Simulation summary

CCSD(T)//ωB97X-D3(BJ) predicts that the gas-phase dissociative electron attachment e⁻ + GeOCl2 → GeCl2⁻ + O (remark: not checked against measurements) has a reaction threshold energy from thermochemistry at 0 K of 1.99 eV. PBE0-D3(BJ)//ωB97X-D3(BJ) gives the electron-induced dipolar dissociation of gaseous BOI into O⁻ and BI⁺ (remark: not checked against measurements) a reaction threshold energy from thermochemistry at 0 K of 16.19 eV.